| Compound | System | Functional | Remark | Bader charge of O (ground state) [e] | Bader charge of O (with the core hole, counting its charge) [e] |
|---|---|---|---|---|---|
| α-cristobalite SiO<sub>2</sub>(101) slab with single (Q3) silanols at a coverage of 4.9 nm⁻² | surface O atom (bonded to Si, and to Zr of the adsorbate; 0.4 Å below the adsorbate-free surface's top heavy atom) beside the adsorbed product of the step O-H* + Zr(NMe2)4 → O-Zr(NMe2)3* + HNMe2, coverage 0.61 × 10¹⁴ cm⁻² | r²SCAN on r²SCAN+rVV10 geometries | the product may have lower forms | -1.50 | -0.85 |